{"compound": "Ru", "space_group": "P6_3/mmc", "system": "Mn impurity on the (0001) surface, Mn replacing one surface-layer Ru atom every 8.1 Å along the foot of the close-packed, square-faceted A step, on unreconstructed vicinal (01-19) with alternating A and B steps an average of 10.5 Å apart", "method": "GGA-PBEsol", "remark": "converged only to about 0.04 eV", "change in the work function from the clean surface's [eV]": 0.00}
{"compound": "Mo", "space_group": "Im-3m", "system": "Pb impurity on the (110) surface, stepped (5 4 -1) surface without reconstruction, 11.5 Å terraces, step edges parallel to [1-11] and decorated with Pb adatoms 8.1 Å apart", "method": "GGA-PBEsol", "remark": "converged only to about 0.04 eV", "change in the work function from the clean surface's [eV]": 0.01}